First-principles data

Crystal, Space group, Case, Functional, Remark, Result, measured
ordered In0.25Ga0.5Al0.25As, "Amm2, #38", -3% [100] uniaxial strain, r2SCAN-L, -, mean atomic volume 23.9 Å^3/atom, -
Mg2PbSiBi4, "I-4, #82", -, hybrid DFT (HSE06), -, D(E) averaged from about 0.2 eV below to about 0.2 eV above EF 0.024 states/eV per atom, -
Mg2PtPd, "Cmmm, #65", -, PET-MAD-S 1.6 (machine-learned potential), -, mean atomic volume 15.6 Å^3/atom, -
Rb2ThPbSeS3, "Pm, #6", -, DFT-PBEsol, -, incompressibility 38 GPa, -
Ca2ZnO3, "Pnma, #62", -, DFT-PBEsol, -, total (electronic + ionic) dielectric constant 15.4, -
VRuCoSi3, "R3m, #160", P = 3 GPa, rev-vdW-DF2, -, D(E) averaged from about 0.2 eV below to about 0.2 eV above EF 0.707 states/eV per atom, -
CdZnIn4O8, R3m, +0.8% biaxial strain in the (0001) plane, r2SCAN+rVV10, -, calculated band gap Eg 0.93 eV, -
FeSn4, I4/mmm, -, PBEsol+DMFT, -, highest long-lived on-site d-electron moment in the paramagnetic (PM) phase 0.572 μB; maximum short-time (τ = 0) d-shell moment 1.760 μB; mass enhancement m*/m 1.458, -
NbMo, "C2/m, #12", -, MACE-MPA-0 (machine-learned potential), -, softest optical mode frequency at q = 0 (negative if unstable) 172.2 cm⁻¹, -
B3NP2, "Imm2, #44", -, DFT-PBEsol, -, hole effective mass (harmonic mean over directions) 0.283 mₑ; Hill shear modulus 189.8 GPa; isotropic Young's modulus in the Voigt–Reuss–Hill (VRH) scheme 436.3 GPa; Poisson's ratio from the Hill-averaged bulk and shear moduli 0.149; HV (empirical estimate) 28.65 GPa, -
pyrochlore calcium pyrotantalate, -, -, DFT (r2SCAN), -, lattice parameter a 10.43 Å; theoretical density 6.483 g cm⁻³; avg. NN distance rNN 2.051 Å; minimum first-shell coordination distance d_min of O 1.974 Å; longest center-to-vertex distance in the O coordination polyhedron 2.259 Å, a = 10.42 Å (pyrochlore)
Ag2TiSTe2, "Cmc21, #36", -, DFT (r2SCAN), doubtful: the gap is so narrow that the bands may be inverted, conduction-band effective mass 0.84 mₑ, -
ordered MgSe0.125S0.125Te0.75, "Pm, #6", +2% [010] uniaxial strain, DFT (r2SCAN), -, softest optical mode frequency at q = 0 (negative if unstable) 45.10 cm⁻¹, -
Lu2Sc2S3O4, Amm2, -, MACE-MPA-0+D3(BJ) (machine-learned potential), -, Hill shear modulus 50.83 GPa; isotropic Young's modulus in the Voigt–Reuss–Hill (VRH) scheme 131.5 GPa; highest Γ-point phonon frequency of the simulation cell 532.8 cm⁻¹; ΔE_mix vs. Amm2 Lu4S3O4 and Amm2 Sc4S3O4 -3.275 meV/atom; Poisson's ratio from the Hill-averaged bulk and shear moduli 0.293; longitudinal sound velocity vl (polycrystalline) 5.321 km/s, -
BAl3P3As, "Pmm2, #25", -, GFN1-xTB (tight binding), -, incompressibility 85 GPa, -
CaInO6I, "P312, #149", -, B3LYP, -, mean atomic volume 14.0 Å^3/atom, -
MgCu4In, F-43m, -, DFT (r2SCAN), -, D(E) averaged from about 0.2 eV below to about 0.2 eV above EF 0.437 states/eV per atom, -
VRhSb, "F-43m, #216", P = 7.5 GPa, DFT (LDA), -, net magnetic moment μ 0.33 μ_B/atom, -
V2AsC, P63/mmc, -, DFT (r2SCAN), -, phonon contribution to the basal-plane electrical resistivity at room temperature 35.50 uOhm cm; c-axis electron-phonon resistivity at room temperature 22.20 uOhm cm; total EPC strength λ 0.484; electron mean free path (EMFP) at room temperature 4.334 nm, "resistivity 64 μΩ cm (211 MAX phase, 300 K)"
MgAg2Cu, "I4/mmm, #139", "+2.4% (110) biaxial strain, out-of-plane dimension fixed", EAM (force field), -, softest optical mode frequency at q = 0 (negative if unstable) 90.00 cm⁻¹, -
RuTi2, "I4/mmm, #139", -, PET-OMAD-S (machine-learned potential), -, elastic stiffness c44 74.07 GPa; Poisson's ratio from the Hill-averaged bulk and shear moduli 0.280; longitudinal sound velocity vl (polycrystalline) 5.995 km/s; transverse wave speed cT in a polycrystalline solid 3.316 km/s; Debye temperature from elastic constants 448.5 K, -
ordered Mg0.8Zn0.2S0.6Se0.4, "R3m, #160", -, SCAN0, -, calculated band gap Eg 4.27 eV, -
Cu4Ag4Ge, "I4/mmm, #139", -, SevenNet-0 (machine-learned potential), -, Hill shear modulus 19.44 GPa; isotropic Young's modulus in the Voigt–Reuss–Hill (VRH) scheme 54.93 GPa; elastic stiffness c11 139.2 GPa; elastic stiffness c12 85.01 GPa; elastic stiffness c13 94.00 GPa; elastic stiffness c33 124.5 GPa, -
tetragonal dimolybdenum nitride, -, -, DFT-PBEsol, without LO-TO splitting, ω_max(Γ) 642 cm⁻¹, -
Pt10PdAu, "C2/m, #12", -, OFR2, -, E_form 0.01 eV atom⁻¹, -
ordered Al0.5In0.5P0.25As0.75, "C2/m, #12", +1.2% isotropic strain within the (001) plane, CHGNet 0.3.0 (machine-learned potential), -, softest optical mode frequency at q = 0 (negative if unstable) -164.1 cm⁻¹, -
AlRhF6, "R-3, #148", -3% [1-100] uniaxial strain, B3PW91, -, calculated min. direct gap 4.550 eV, -
In2Al2N3As, "Pmm2, #25", -, hybrid DFT (HSE06), -, E_form -0.39 eV atom⁻¹, -
BaSr3Ni4Si4, I4mm, at 4 GPa, vdW-DF-cx, -, calculated band gap Eg 0.00 eV, -
HgZnSn2Sb4, I-4, +3% shear strain between [110] and [001], PET-OMat-S (machine-learned potential), -, energy relative to the unstrained structure 2.237 meV/atom; shear stress 0.715 GPa, -
Nb2Pd3, "Immm, #71", +1.5% [010] uniaxial strain, DFT (r2SCAN), -, longest center-to-vertex distance in the Nb coordination polyhedron 2.984 Å; average strain perpendicular to the loading direction -0.591 %, -
Mg4PdAg2, "R-3m, #166", -, DFT-PBEsol, -, incompressibility 65 GPa, -